DFT results

Task: estimate the HSE result for Cr_Ti (site 2 of 2) in γ-Ti3O5 (C2/c, no. 15) (1 out of 12) (remark: doubtful: it includes the strain energy of another functional's geometry).
Answer: substitutional energy -0.35 eV

Q: What does SevenNet-0 (machine-learned potential) give for Te_Os[0] in RuOsTe4 (P2/m, no. 10) (24-atom supercell, referenced to the pure elements)?
A: The E_f is 1.22 eV.

Q: What does DFT-LDA give for V5As3 (C2/c, no. 15)?
A: The density of states within about 0.4 eV of the Fermi energy is 0.782 states/eV per atom.

Q: What does HSEsol give for a (10-10)-oriented Sc4Ni2ZnGa surface (R-3m, no. 166) (5.3 Å thick layer)?
A: The WF is 3.50 eV.

Q: What does HSE give for the (100) surface of Fe7Co (I4/mmm) (7.9 Å film)?
A: The density of states within about 0.2 eV of the Fermi energy is 0.437 states/eV per atom, the spin polarization ratio near the Fermi energy is -38.18 % and the highest spin moment of any atom is 3.223 μB.

Task: estimate the r²SCAN result for V_B[0] in Al3BP2As2 (R3m, no. 160) (simulation box of 32 atoms).
Answer: net magnetic moment of the simulation cell (spin only) 1 μB and highest spin moment of any atom 0.118 μB

Task: estimate the r²SCAN result for V_S[0] (4-fold site) in KAlS2 (C2, no. 5) (simulation box of 32 atoms).
Answer: mean outward NN displacement Δr around the defect -0.196 Å and maximum host-atom displacement Δr_max 0.622 Å

Q: What does HISS give for IrNi3Si4 (R3)?
A: The density of states within about 0.4 eV of the Fermi energy is 0.173 states/eV per atom.